Crystal  Symmetry  Theory  Interband imaginary permittivity ε″ at 3 eV  Interband imaginary permittivity ε″ at 5 eV
ordered Hf<sub>0.5</sub>Zr<sub>0.5</sub>Zn  P4/mmm, No. 123  r2SCAN  13  6.8
Mg2RuZn  Imm2  r2SCAN  15  7.5